DFT results

r2SCAN molecular dynamics gives the recoil ejection of SiF3 from the surface of Si(111), with one H on each top Si atom, then modified (added HF: 2.6 per nm²) (kick along the outward normal to the group SiF3 as a whole, which has 1 Si-Si bond to the surface and whose Si lies 0.65 Å below the highest atom, 1.15 nm² cell at 0 K, one trajectory after a recoil of 5.535 eV) a greatest force pulling the SiF3 back of 2.31 eV/Å, a rise of the SiF3 at the greatest force of 1.02 Å, an angle of its flight from the normal (as the SiF3 comes clear) of 9 degrees, a kinetic energy of its lateral motion (as the SiF3 comes clear) of 0.02 eV, a kinetic energy of its rotation and vibration (as the SiF3 comes clear) of 0.05 eV and a kinetic energy of the slab (as the SiF3 comes clear) of 0.38 eV.